According to SOGGA, Zn4Hg3CdS8 (No. 156) has a ΔE_f of -0.49 eV/atom.
At the PET-OMat-S (machine-learned potential) level, Al3NiPt2 (No. 115) shows a ΔE_f of -0.67 eV/atom.
According to HSE06, NbTa4Mo (C2/m) has a ΔE_f of -0.08 eV/atom.
According to PET-OMAD-S (machine-learned potential), InSr (No. 63) has a ΔE_f of -0.46 eV/atom.
At the r2SCAN level, Sn3ZnO4 (No. 107) (remark: doubtful: it includes the strain energy of another functional's geometry) shows a ΔE_f of -1.32 eV/atom.
At the vdW-DF-cx level, Ti3Se (No. 63) shows a ΔE_f of -0.65 eV/atom.
At the r2SCAN+SOC level, Ru3Hf3GeSi2 (No. 189) (remark: doubtful: it includes the strain energy of another functional's geometry) shows a ΔE_f of -0.89 eV/atom.
At the r2SCAN level, TiHfSi2C4 (No. 156) shows a ΔE_f of -0.25 eV/atom.